Computed values

| compound | symmetry | functional | shortest Ru–Sn bond length [Å] |
|---|---|---|---|
| RuSn | Pm$\bar{3}$m, No. 221 | DFT (r2SCAN) | 2.78 |